Computed values

At the PBEsol level, the Zr2Ni4ZnAl (10-10) surface (P-3m1) (film 3.5 angstroms in thickness) shows a workfunction of 3.7 eV.

According to r2SCAN, the Pt4Pd3 (010) surface (Immm) (film 7.8 angstroms in thickness) has a workfunction of 5.5 eV.

At the HSE06 level, the Y6RuGa2 (10-10) surface (P-62m) (film 20.0 angstroms in thickness) shows a workfunction of 3.0 eV.

At the r2SCAN level, the SrLa4Pt4 (100) surface (I4/m) (film 9.5 angstroms in thickness) shows a workfunction of 2.9 eV.

According to BEEF-vdW, the TiNb2Cu (110) surface (P4mm) (film 9.2 angstroms in thickness) has a workfunction of 4.5 eV.

At the HSE06 level, the LaCoBN (100) surface (P4/nmm) (film 12.9 angstroms in thickness) shows a workfunction of 2.8 eV.

At the HSE06 level, the TiMo3 (110) surface (Fm-3m) (film 8.8 angstroms in thickness) shows a workfunction of 4.5 eV.

According to PBEsol, a thin (111)-oriented layer of Rh3Ga (~13 Å thick) has a workfunction of 5.0 eV.

At the HSE06 level, a thin (110)-oriented layer of Zr3AlN (roughly 10 Å in thickness, outermost Al sites occupied by Ga) shows a workfunction of 3.2 eV.

At the r2SCAN level, the TaNbIn (100) surface (I4mm) (film 3.5 angstroms in thickness) shows a workfunction of 3.6 eV.

According to PBEsol, the MgV4GaC2 (11-20) surface (P-6m2) (film 4.4 angstroms in thickness) has a workfunction of 3.9 eV.

According to LDA, the (100) surface of ScRh2Si2 (I4/mmm) (7.9 Å film) has a workfunction of 4.5 eV.